DFT results

Nb6VAl (space group Cmmm) by r2SCAN => average Bader charge of Nb 0.02 e, average Bader charge of V 0.18 e, average Bader charge of Al -0.27 e
TiCoPtIn (space group F-43m) by r2SCAN => average Bader charge of Ti 1.48 e, average Bader charge of Co -0.22 e, average Bader charge of Pt -1.69 e, average Bader charge of In 0.43 e
VCo2Pt3 (space group Cmmm) by r2SCAN => average Bader charge of V 1.31 e, average Bader charge of Co 0.49 e, average Bader charge of Pt -0.76 e
Ba3Ag3Sn8 (space group C2/m) by r2SCAN => average Bader charge of Ba 1.23 e, average Bader charge of Ag -0.37 e, average Bader charge of Sn -0.32 e